DFT results

compound & system & theory & remark & A_iso(⁶⁹Ga) [MHz] & b(⁶⁹Ga) (axial hf term, A∥ = a + 2b) [MHz] \\
\hline
gallium mononitride & Ca_{Ga}-Mn_{Ga} pair, charge 0, spin 3/2, about Cs symmetry, nucleus: Ga with 4 N at 1.89 to 2.03 Å, 3.3 Å from the atom with the most spin, mean of 2 alike & DD-PBE0 on HSE06 geometries & the isotropic part lacks core polarization & 24.9 & 1.48 \\